Computed values

PBEsol with the coupling to phonons predicts that TcMn6Os [P-6m2, No. 187] has an electronic specific heat coefficient γ of 42.70 mJ/(mol K²).
PBEsol with the coupling to phonons gives YZrCo4 [F-43m] an electronic specific heat coefficient γ of 19.16 mJ/(mol K²).
PBEsol with the coupling to phonons gives NiPd6Se4 [P2_12_12, No. 18] an electronic specific heat coefficient γ of 16.36 mJ/(mol K²).
PBEsol with the coupling to phonons gives Ru7B3 [P6_3mc, No. 186] an electronic specific heat coefficient γ of 49.86 mJ/(mol K²).